{"compound": "Ag₇Cu₂", "space_group": "#12", "system": "neutral silver monovacancy (site 2 of 4), 36-atom cell, Cu-rich", "method": "PET-MAD-S 1.6 (machine-learned potential)", "formation enthalpy [eV]": 0.90}
{"compound": "MoVS₃Se", "space_group": "#25", "system": "neutral selenium-on-sulfur antisite defect (site 3 of 3), 24-atom cell, from the pure elements", "method": "r2SCAN+D3(BJ)", "formation enthalpy [eV]": 0.49}
{"compound": "TiMo5PtAl", "space_group": "Pmm2", "system": "neutral Pt-on-Ti antisite, 32-atom cell, from the pure elements", "method": "r2SCAN+D3(BJ)-ATM", "formation enthalpy [eV]": 0.26}
{"compound": "TiMnFe₂Ir₂Al₂", "space_group": "#115", "system": "neutral iron-on-aluminum antisite defect (site 2 of 2), 32-atom cell, from the pure elements", "method": "DFT-PBEsol", "formation enthalpy [eV]": 1.90}
{"compound": "Y2Ir3Ga", "space_group": "R-3m", "system": "neutral Ga-on-Ir antisite, 24-atom cell, from the pure elements", "method": "DFT-PBEsol", "formation enthalpy [eV]": 0.23}
{"compound": "Sc5CuS8", "space_group": "F-43m", "system": "neutral Cu-on-S antisite (next to 1 Cu and 3 Sc), 28-atom cell, from the pure elements", "method": "BEEF-vdW", "remark": "doubtful: it includes the strain energy of another functional's geometry", "formation enthalpy [eV]": 4.08}
{"compound": "Ca₂IrSi", "space_group": "#160", "system": "neutral calcium monovacancy (site 2 of 2), 28-atom cell, from the pure elements", "method": "hybrid DFT (HSE06)", "remark": "doubtful: it includes the strain energy of another functional's geometry", "formation enthalpy [eV]": 2.45}
{"compound": "NaIrPb₂O₆", "space_group": "#146", "system": "neutral sodium monovacancy, 40-atom cell, from the pure elements", "method": "DFT (r2SCAN)", "formation enthalpy [eV]": 3.57}
{"compound": "Sc₆ReO₁₂", "space_group": "#148", "system": "neutral scandium monovacancy, 38-atom cell, from the pure elements", "method": "r2SCAN+D3(BJ)-ATM", "remark": "doubtful: it includes the strain energy of another functional's geometry", "formation enthalpy [eV]": 10.78}
{"compound": "Mg₂FePd₉", "space_group": "#123", "system": "neutral iron-on-palladium antisite defect (site 1 of 4), 48-atom cell, from the pure elements", "method": "DFT (r2SCAN)", "formation enthalpy [eV]": -0.19}
{"compound": "Nb₆PtAl", "space_group": "#200", "system": "neutral niobium monovacancy, 32-atom cell, from the pure elements", "method": "PET-MAD-S 1.6 (machine-learned potential)", "formation enthalpy [eV]": 2.35}
{"compound": "TbFe₂Si₂", "space_group": "#139", "system": "neutral interstitial nitrogen, 25-atom cell, from the pure elements", "method": "DFT-PBEsol", "remark": "not the ground state", "formation enthalpy [eV]": 0.17}
{"compound": "YSc₂AlN₄", "space_group": "#166", "system": "neutral aluminum-on-scandium antisite defect, 32-atom cell, from the pure elements", "method": "PET-OMAD-S (machine-learned potential)", "formation enthalpy [eV]": 2.20}
{"compound": "W₂TiMoTe₈", "space_group": "#1", "system": "neutral tellurium-on-tungsten antisite defect, 24-atom cell, from the pure elements", "method": "hybrid DFT (HSE06)", "remark": "doubtful: it includes the strain energy of another functional's geometry", "formation enthalpy [eV]": 2.83}
{"compound": "AgAlSe₂", "space_group": "#115", "system": "neutral silver-on-selenium antisite defect, 32-atom cell, from the pure elements", "method": "optB86b-vdW", "remark": "doubtful: it includes the strain energy of another functional's geometry", "formation enthalpy [eV]": 3.30}
{"compound": "LaCuGa", "space_group": "P31m", "system": "neutral H interstitial, 27-atom cell, from the pure elements", "method": "DFT (r2SCAN)", "formation enthalpy [eV]": -0.48}
{"compound": "Sr₂Zn₃Ga₄Si", "space_group": "#115", "system": "neutral silicon self-interstitial, 30-atom cell, from the pure elements", "method": "DFT (r2SCAN)", "formation enthalpy [eV]": 2.32}
{"compound": "InAl₇P₃As₅", "space_group": "#8", "system": "neutral arsenic monovacancy (site 3 of 5), 48-atom cell, from the pure elements", "method": "hybrid DFT (HSE06)", "remark": "doubtful: it includes the strain energy of another functional's geometry", "formation enthalpy [eV]": 4.65}
{"compound": "MoCrC2", "space_group": "P-3m1", "system": "neutral Cr vacancy (site 2 of 2), 32-atom cell, from the pure elements", "method": "MACE-MPA-0 (machine-learned potential)", "formation enthalpy [eV]": 3.37}
{"compound": "AuAsTe", "space_group": "#2", "system": "neutral interstitial argon, 30-atom cell, from the pure elements", "method": "BEEF-vdW", "remark": "doubtful: it includes the strain energy of another functional's geometry", "formation enthalpy [eV]": 3.57}
{"compound": "TiCu₆Al₆", "space_group": "#12", "system": "neutral copper-on-aluminum antisite defect (site 1 of 3), 26-atom cell, from the pure elements", "method": "DFT (LDA)", "remark": "doubtful: it includes the strain energy of another functional's geometry", "formation enthalpy [eV]": 0.82}
{"compound": "Ti2PtAl3", "space_group": "P63/mmc", "system": "neutral Al-on-Pt antisite, 36-atom cell, from the pure elements", "method": "DFT-PBEsol", "formation enthalpy [eV]": 1.96}
{"compound": "W₃Mo", "space_group": "#123", "system": "neutral interstitial hydrogen, 32-atom cell, from the pure elements", "method": "DFT-PBEsol", "formation enthalpy [eV]": 0.65}
{"compound": "TiMo₅Pt₂", "space_group": "#115", "system": "neutral titanium monovacancy, 32-atom cell, from the pure elements", "method": "DFT (r2SCAN)", "formation enthalpy [eV]": 3.36}